DFT results

We ran r2SCAN on HSE06 geometries on Al on Ti's site next to a vacancy of O in anatase TiO2 (I41/amd) (charge +2, spin 1/2, about C1 symmetry, nucleus: O with 3 Ti at 1.92 to 2.00 Å, 2.73 Å from the atom with the most spin) (remark: the defect's images may have set the spin's place; in a test radical the isotropic part was over 25% off the all-electron value) and found that its a_iso(¹⁷O) is -9.92 MHz and its uniaxial hyperfine constant b of the oxygen-17 nucleus (A∥ = a + 2b) is -7.44 MHz.

We ran HSE06 on the silicon self-interstitial in α-quartz SiO₂ (charge +1, spin 1/2, about C1 symmetry, nucleus: O with 2 Si at 1.59 to 1.60 Å, 3.29 Å from the atom with the most spin) (remark: the state is in doubt) and found that its a_iso(¹⁷O) is -21.4 MHz, its uniaxial hyperfine constant b of the oxygen-17 nucleus (A∥ = a + 2b) is -4.43 MHz, its ¹⁷O NQCC is -5.56 MHz, its asymmetry parameter η is 0.16, its spin-up minus spin-down electron count in the atom's Voronoi cell is 0.026 electrons and its site-projected net spin of s character (PAW sphere) is 0.002 electrons.

We ran PBEsol on HSE06 geometries on a zinc–oxygen divacancy (V_Zn–V_O) in B4 ZnO (charge +2, spin 1, about Cs symmetry, nucleus: O with 4 Zn at 1.95 to 1.98 Å, 3.04 Å from the atom with the most spin, mean of 2 alike, the higher in isotropic coupling's size of 2 such) and found that its a_iso(¹⁷O) is -0.76 MHz, its uniaxial hyperfine constant b of the oxygen-17 nucleus (A∥ = a + 2b) is -3.42 MHz, its ¹⁷O NQCC is -0.56 MHz and its spin-up minus spin-down electron count in the atom's Voronoi cell is 0.046 electrons.

When a hydrogen–silicon defect pair (Hᵢ–Si_Hf) in monoclinic HfO₂ (charge 0, spin 1/2, about C1 symmetry, nucleus: O with 3 Hf at 2.10 to 2.18 Å, 2.55 Å from the atom with the most spin) is calculated with PBEsol on HSE06 geometries (remark: this charge is never the stable one), the a_iso(¹⁷O) is -21.0 MHz, the uniaxial hyperfine constant b of the oxygen-17 nucleus (A∥ = a + 2b) is -4.89 MHz, the ¹⁷O NQCC is 0.89 MHz and the spin-up minus spin-down electron count in the atom's Voronoi cell is 0.041 electrons.

We ran DD-PBE0 on HSE06 geometries on a hydrogen–hydrogen defect pair (Hᵢ–Hᵢ) in sapphire (Al₂O₃) (charge -1, spin 1/2, about C1 symmetry, nucleus: O with 4 Al at 1.88 to 1.98 Å and 1 H at 2.01 Å, 2.01 Å from the atom with the most spin) (remark: this charge is never the stable one) and found that its a_iso(¹⁷O) is -41.7 MHz, its uniaxial hyperfine constant b of the oxygen-17 nucleus (A∥ = a + 2b) is -9.93 MHz, its ¹⁷O NQCC is 2.35 MHz and its spin-up minus spin-down electron count in the atom's Voronoi cell is 0.053 electrons.

When the magnesium vacancy in MgO (magnesium oxide) (#225) (charge +1, spin 3/2, about C2v symmetry, nucleus: O with 5 Mg at 2.12 to 2.23 Å, with the most spin, mean of 2 alike) is calculated with HSE06 (remark: HSE06, which gave the structure, may spread the hole too far), the a_iso(¹⁷O) is -15.2 MHz, the uniaxial hyperfine constant b of the oxygen-17 nucleus (A∥ = a + 2b) is -38.2 MHz, the ¹⁷O NQCC is -14.4 MHz, the asymmetry parameter η is 0.02, the spin-up minus spin-down electron count in the atom's Voronoi cell is 0.775 electrons and the site-projected net spin of s character (PAW sphere) is 0.012 electrons.

When Al on Zr's site in HfZrO4 (Pc) (polar orthorhombic phase, Hf and Zr in alternate (001) planes, charge +1, spin 1, about C1 symmetry, nucleus: O with 1 Al at 1.93 Å, 2 Hf at 2.13 to 2.42 Å and 1 Zr at 2.32 Å, 2.7 Å from the atom with the most spin) is calculated with PBEsol on HSE06 geometries (remark: a lower, rearranged state exists), the a_iso(¹⁷O) is -1.04 MHz, the uniaxial hyperfine constant b of the oxygen-17 nucleus (A∥ = a + 2b) is -4.45 MHz and the spin-up minus spin-down electron count in the atom's Voronoi cell is 0.057 electrons.

When an oxygen–titanium defect pair (Oᵢ–Ti_In) in c-In₂O₃ (charge 0, spin 1/2, on the In site with 6 O at a mean 2.19 Å, about C1 symmetry, nucleus: O with 1 Ti at 1.85 Å, 1 O at 2.04 Å and 1 In at 2.15 Å, part of the defect and with the most spin) is calculated with DD-PBE0 on HSE06 geometries (remark: this charge is never the stable one), the a_iso(¹⁷O) is -47.9 MHz, the uniaxial hyperfine constant b of the oxygen-17 nucleus (A∥ = a + 2b) is -85.7 MHz, the ¹⁷O NQCC is -7.40 MHz and the spin-up minus spin-down electron count in the atom's Voronoi cell is 0.536 electrons.

We ran PBEsol on HSE06 geometries on an iron dopant on a silicon site in Si₂N₂O (#36) (charge +1, spin 3/2, about C1 symmetry, nucleus: O with 1 Si at 1.64 Å and 1 Fe at 1.74 Å, 1.74 Å from the atom with the most spin) (remark: the ground state is unsure) and found that its a_iso(¹⁷O) is -9.54 MHz, its uniaxial hyperfine constant b of the oxygen-17 nucleus (A∥ = a + 2b) is -5.97 MHz, its ¹⁷O NQCC is -3.69 MHz and its spin-up minus spin-down electron count in the atom's Voronoi cell is 0.162 electrons.

We ran PBEsol on HSE06 geometries on a vacancy of Zn in InGaZnO4 (P2/m) (Ga and Zn ordered in rows, charge -1, spin 1/2, about Cs symmetry, nucleus: O with 3 In at 2.20 to 2.21 Å, with the most spin) (remark: this charge is never the stable one) and found that its a_iso(¹⁷O) is -21.7 MHz, its uniaxial hyperfine constant b of the oxygen-17 nucleus (A∥ = a + 2b) is -69.2 MHz, its ¹⁷O NQCC is -5.52 MHz and its spin-up minus spin-down electron count in the atom's Voronoi cell is 0.478 electrons.

When the lanthanum vacancy in A-type La₂O₃ (charge -2, spin 1/2, about Cs symmetry, nucleus: O with 4 La at 2.36 to 2.55 Å and 1 O at 2.41 Å, part of the defect, 2.41 Å from the atom with the most spin) is calculated with DD-PBE0 on HSE06 geometries (remark: this charge is never the stable one; the state is in doubt), the a_iso(¹⁷O) is -39.6 MHz, the uniaxial hyperfine constant b of the oxygen-17 nucleus (A∥ = a + 2b) is -47.3 MHz, the ¹⁷O NQCC is -5.36 MHz and the spin-up minus spin-down electron count in the atom's Voronoi cell is 0.294 electrons.

When a vacancy of Si in HfSiO4 (I41/amd) (charge 0, spin 1, about C1 symmetry, nucleus: O with 2 Hf at 1.97 Å, 2.38 Å from the atom with the most spin) is calculated with PBEsol on HSE06 geometries (remark: a lower, rearranged state exists; the state is in doubt), the a_iso(¹⁷O) is -10.3 MHz, the uniaxial hyperfine constant b of the oxygen-17 nucleus (A∥ = a + 2b) is -6.52 MHz, the ¹⁷O NQCC is -1.11 MHz and the spin-up minus spin-down electron count in the atom's Voronoi cell is 0.094 electrons.

When Fe on Sn's site in rutile SnO2 (P42/mnm) (charge 0, spin 2, about D2h symmetry, nucleus: O with 1 Fe at 1.91 Å and 2 Sn at 2.11 to 2.12 Å, 1.91 Å from the atom with the most spin, mean of 4 alike) is calculated with DD-PBE0 on HSE06 geometries, the a_iso(¹⁷O) is -6.01 MHz, the uniaxial hyperfine constant b of the oxygen-17 nucleus (A∥ = a + 2b) is 3.05 MHz, the ¹⁷O NQCC is 7.23 MHz and the spin-up minus spin-down electron count in the atom's Voronoi cell is -0.003 electrons.

We ran DD-PBE0 on HSE06 geometries on a vacancy–oxygen defect pair (V_Al–O_N) in 2H-AlN (charge 0, spin 1, about Cs symmetry, nucleus: O with 3 Al at 1.82 Å, part of the defect, 3.55 Å from the atom with the most spin) and found that its a_iso(¹⁷O) is 1.30 MHz, its uniaxial hyperfine constant b of the oxygen-17 nucleus (A∥ = a + 2b) is 0.12 MHz, its ¹⁷O NQCC is 3.39 MHz and its spin-up minus spin-down electron count in the atom's Voronoi cell is -0.001 electrons.

When an iron dopant on a zirconium site in monoclinic ZrO₂ (#14) (charge +1, spin 5/2, about C1 symmetry, nucleus: O with 1 Fe at 1.97 Å and 3 Zr at 2.21 to 2.36 Å, 1.97 Å from the atom with the most spin) is calculated with HSE06, the a_iso(¹⁷O) is -2.94 MHz, the uniaxial hyperfine constant b of the oxygen-17 nucleus (A∥ = a + 2b) is 1.57 MHz, the ¹⁷O NQCC is -4.08 MHz, the asymmetry parameter η is 0.26, the spin-up minus spin-down electron count in the atom's Voronoi cell is -0.001 electrons and the site-projected net spin of s character (PAW sphere) is 0.001 electrons.

When a phosphorus dopant on an oxygen site in beta-Ga₂O₃ (#12) (charge 0, spin 1/2, on the O site with 3 Ga at a mean 1.91 Å, about Cs symmetry, nucleus: O with 3 Ga at 1.85 to 1.95 Å, 2.83 Å from the atom with the most spin, mean of 2 alike) is calculated with DD-PBE0 on HSE06 geometries (remark: this charge is never the stable one), the a_iso(¹⁷O) is -35.0 MHz, the uniaxial hyperfine constant b of the oxygen-17 nucleus (A∥ = a + 2b) is -8.61 MHz, the ¹⁷O NQCC is 5.30 MHz and the spin-up minus spin-down electron count in the atom's Voronoi cell is 0.057 electrons.